DFT results

Crystal	Symmetry	System	Theory	Mean distance to the nearest neighbour [Å]	Distance between the film's outermost nuclei [Å]	Shortest distance between two atoms [Å]
(110) tetragonal Cl1 Cs1 F1 surface	No. 139	9.0-Å-thick slab	DFT-HSE06	2.470	6.244	2.048
(11-20) rhombohedral Ag2 Al1 Cu1 Sc4 surface	No. 166	11.8-Å-thick slab	DFT-r2SCAN	2.797	9.796	2.668